First-principles data

## HBr adsorbed on α-cristobalite SiO2(101) with 2.4 OSiMe3 and 2.4 OH per nm², coverage 0.61 per nm², intact
CCSD(T)-corrected RPA+rSE//r2SCAN+rVV10 results
remark: not checked against measurements; one of several forms of this termination
adsorption energy (negative if bound): -0.37 eV

## SiMe2(NMe2)2 adsorbed on bare bixbyite Y2O3(111), coverage 0.52 per nm², intact
r2SCAN+rVV10 results
remark: not checked against measurements
adsorption energy (negative if bound): -1.61 eV

## H₂ on the (0001) surface of ruthenium precovered with 7.9 oxygen atoms per nm², 1.02 nm² surface supercell
r2SCAN+rVV10//rev-vdW-DF2 results
remark: the same calculation in rev-vdW-DF2 missed its lab check on clean surfaces
adsorption energy (negative if bound): -0.45 eV

## fluorinated m-HfO₂(1̄11) (18.3 F/nm²) with adsorbed SiF₄, undissociated, 0.76 molecules/nm²
rev-vdW-DF2//r2SCAN+rVV10 results
remark: not checked against measurements; the surface is metastable, as it has a lower form
adsorption energy (negative if bound): -0.25 eV

## Ti(OMe)4 adsorbed on Si(100)-(2×1), with one OH and one H on each dimer, and every OH on the same side of the row, undissociated, 0.85 molecules/nm²
ωB97M-V//r2SCAN+rVV10 results
remark: not checked against measurements; counts from the monomer, though the vapour can be largely dimers; at best metastable, as a reacted form is lower in r2SCAN+rVV10
adsorption energy (negative if bound): -1.08 eV

## NEt3 adsorbed on β-Si3N4(0001) with 6.0 F and 6.0 NH per nm², undissociated, 0.67 molecules/nm²
HSE06-D3//r2SCAN+rVV10 results
remark: not checked against measurements
adsorption energy (negative if bound): -0.62 eV

## hydroxylated α-Al₂O₃(0001) (15.3 bridging OH per nm²) with adsorbed AlF₃, undissociated, 0.73 molecules/nm²
ωB97M-V//r2SCAN+rVV10 results
remark: not checked against measurements; counts from the monomer, though the vapour can be largely dimers
adsorption energy (negative if bound): -2.80 eV

## Hacac* on Mo(110), Hacac: acetylacetone (enol)
optB88-vdW//rev-vdW-DF2 results
remark: the same calculation in rev-vdW-DF2 missed its lab check
adsorption energy (negative if bound): -2.45 eV
formation energy (against CH4(g), H2O(g) and H2(g)): 2.78 eV

## HfCl4 adsorbed on fluorinated anatase TiO2(001), with 4.7 terminal F per nm², undissociated, 0.78 molecules/nm²
r2SCAN+rVV10 results
remark: not checked against measurements; the real surface's reconstruction is left out
adsorption energy (negative if bound): -2.15 eV